Q: What does HSE06 give for a Ga-site vacancy adjacent to a Zn-on-Ga antisite defect in InGaZnO₄ (P2/m) (no cation disorder, net spin moment per supercell 4 μB in charge state +2 and 3 μB in charge state +1) (remark: the same atoms are lower as another defect; such values missed their lab check)?
A: The effective phonon energy (charge +2, along the +2/+1 configuration coordinate) is 24 meV, the relaxation energy (charge +1, from the geometry of charge +2) is 0.86 eV, the Huang Rhys factor (charge +1, from the geometry of charge +2) is 24, the effective phonon energy (charge +1, along the +2/+1 configuration coordinate) is 29 meV and the emission width at 0 K (electron capture at charge +2) is 0.42 eV.